PET-OMAD-S (machine-learned potential) predicts that TiPdRhGa in I-4m2 has a shear modulus (VRH average) of 66.12 GPa, an E_Hill of 176.8 GPa, a stiffness matrix element C11 of 227.9 GPa, a stiffness matrix element C12 of 159.0 GPa, a stiffness matrix element C13 of 149.1 GPa and a stiffness matrix element C33 of 252.9 GPa.
MACE-MPA-0 (machine-learned potential) predicts that TaZrCN in P6_3mc has a shear modulus (VRH average) of 123.4 GPa, an E_Hill of 322.4 GPa, a stiffness matrix element C11 of 471.9 GPa, a stiffness matrix element C12 of 159.2 GPa, a stiffness matrix element C13 of 185.9 GPa and a stiffness matrix element C33 of 492.4 GPa.